Crystal & Space group & Case & Theory & Remark & Result \\
\hline
Ir2VO7 & Pnma & - & r²SCAN+rVV10 & - & net magnetization 0.0 Bohr magnetons per atom \\
RbNa(NO3)2 & Pc & - & HSE06 & - & theoretical bandgap 5.2 eV \\
Ba2La2MgIr2O12 & R-3 & - & r2SCAN & - & density ρ 7.56 g/cm3; decomposition energy ΔEd (compound minus competing phases) -14 meV atom⁻¹; atomisation energy per atom 5.67 eV atom⁻¹ \\
Cs2XeF6 & Cmce & (130) facet & r2SCAN & perhaps lowered by a distortion & specific surface energy 0.1 J/m² \\